Computed values

PET-OMAD-S (machine-learned potential) predicts that lithium lutetium sulfide (LiLuS2) [I4_1/amd] has a shear modulus (Hill average) of 28.62 GPa, a Young's modulus (Hill average) of 74.11 GPa, an elastic constant C11 of 136.0 GPa, an elastic constant C12 of 31.86 GPa, an elastic constant C13 of 32.34 GPa and an elastic constant C33 of 87.50 GPa. DFT-PBEsol predicts that the NdB3O6(100) surface [C2/c] (film thickness 7.9 Å) has an electron affinity of 4.8 eV.